amorphous InGaZnO₄, O atom (bonded to 2 In and 1 Ga; 3.60 Å from the defect) at interstitial H (charge -1; as a hydroxyl; nearest metals Ga at 2.4 Å, Ga at 2.5 Å, Ga at 2.7 Å, In at 2.8 Å and Ga at 2.9 Å) by LAK on r²SCAN geometries (remark: such values missed their lab check; a learned potential made the glass; it may ionize in a larger cell; metals trap two of the electrons, and in HSE06 such forms are almost never as stable as charge +1; the sign means little, as η is near 1) => ¹⁷O quadrupolar coupling constant C_Q 4.12 MHz